DFT results

compound  system  theory  result
second intermediate in the aqueous cleavage of the Si-O bond of Si(OH)2-O in the ring Si(OH)2O(SiH2O)4 (a cluster model of SiO2) by HF with H3O⁺  3 further explicit waters, etchant at 1 mol/L, its parts already together, associative path; at this point: adduct  B3LYP-D4/C-PCM  Si-O distance (bond to the leaving group) 1.650 Å; Si-F distance (new bond) 1.691 Å; angle between the new bond and the bond to the leaving group 94 degrees
second transition state in the aqueous cleavage of the Si-O bond of SiF2-O in the ring SiF2O(SiH2O)2 (a cluster model of strained SiO2) by F⁻  3 further explicit waters, etchant at 1 mol/L, associative path; at this point: Si-O forms  B3LYP-D4/C-PCM  Si-O distance (bond to the leaving group) 1.720 Å; magnitude of the imaginary frequency 84 cm-1; Si-O distance (forming bond) 3.055 Å; angle between the forming bond and the bond to the leaving group 81 degrees
second transition state in the aqueous cleavage of the Si-O bond of SiF3-OSO2OH (a cluster model of SiO2 in sulfuric acid) by F⁻  3 further explicit waters, etchant at 1 mol/L, associative path; at this point: Si-O forms and H transfer  B3LYP-D4/C-PCM  Si-O distance (bond to the leaving group) 1.729 Å; magnitude of the imaginary frequency 80 cm-1; Si-O distance (forming bond) 2.729 Å; angle between the forming bond and the bond to the leaving group 74 degrees
third intermediate in the aqueous cleavage of the Si-O bond of SiF3-OB(OH)3⁻ (a cluster model of borosilicate glass) by water  3 further explicit waters, in pure water, associative path; at this point: adduct  B3LYP-D4/C-PCM  Si-O distance (bond to the leaving group) 1.852 Å
first transition state in the aqueous cleavage of the Si-O bond of Si(OH)3-OSiH3 (a cluster model of SiO2) by water (helped by NH4⁺)  3 further explicit waters, etchant at 1 mol/L, associative path; at this point: Si-O forms and H transfer  B3LYP-D4/C-PCM  Si-O distance (bond to the leaving group) 1.723 Å; magnitude of the imaginary frequency 542 cm-1; Si-O distance (forming bond) 1.893 Å; angle between the forming bond and the bond to the leaving group 178 degrees
the fourth transition state in the aqueous cleavage of the Si-O bond of Si(OH)F2-OSiH3 (a cluster model of SiO2) by HF2⁻  3 further explicit waters, etchant at 1 mol/L, associative path; at this point: Si-O breaks  B3LYP-D4/C-PCM  Si-O distance (bond to the leaving group) 2.781 Å; magnitude of the imaginary frequency 66 cm-1
fifth transition state in the aqueous cleavage of the Si-O bond of Si(OH)3-OGa(OH)2(H2O) (a cluster model of a silicate of Ga) by HF with H3O⁺  3 further explicit waters, etchant at 1 mol/L, its parts already together, associative path; at this point: Si-O breaks  B3LYP-D4/C-PCM  Si-O distance (bond to the leaving group) 2.305 Å; magnitude of the imaginary frequency 134 cm-1
first transition state in the aqueous cleavage of the Si-O bond of Si(OH)3-OH by HF with H3PO4  3 further explicit waters, etchant at 1 mol/L, its parts already together, associative path; at this point: Si-F forms and H transfer  B3LYP-D4/C-PCM  Si-O distance (bond to the leaving group) 1.642 Å; magnitude of the imaginary frequency 189 cm-1; Si-F distance (forming bond) 2.218 Å; angle between the forming bond and the bond to the leaving group 82 degrees
first intermediate in the aqueous cleavage of the Si-O bond of Si(CH(CH3)2)(OH)2-OSiH3 (a cluster model of a low-k film or a silane's monolayer) by HF  3 further explicit waters, etchant at 1 mol/L, associative path; at this point: adduct  B3LYP-D4/C-PCM  Si-O distance (bond to the leaving group) 1.815 Å; Si-F distance (new bond) 1.778 Å; angle between the new bond and the bond to the leaving group 172 degrees
first transition state in the aqueous cleavage of the Si-O bond of SiF3-OAs(OH)2 (a cluster model of arsenic-doped oxide) by HF with H3O⁺  3 further explicit waters, etchant at 1 mol/L, its parts already together, associative path; at this point: Si-F forms and H transfer  B3LYP-D4/C-PCM  Si-O distance (bond to the leaving group) 1.596 Å; magnitude of the imaginary frequency 96 cm-1; Si-F distance (forming bond) 2.391 Å; angle between the forming bond and the bond to the leaving group 80 degrees
first intermediate in the aqueous cleavage of the Si-O bond of Si(OH)2-O in the ring Si(OH)2O(SiH2O) (a cluster model of strained SiO2) by OH⁻  3 further explicit waters, etchant at 1 mol/L, associative path; at this point: adduct  B3LYP-D4/C-PCM  Si-O distance (bond to the leaving group) 1.832 Å
the intermediate in the aqueous cleavage of the Si-O bond of Si(OSiH3)2Cl-OSiH3 (a cluster model of SiO2) by H3PO4  3 further explicit waters, etchant at 1 mol/L, associative path; at this point: adduct  B3LYP-D4/C-PCM  Si-O distance (bond to the leaving group) 1.654 Å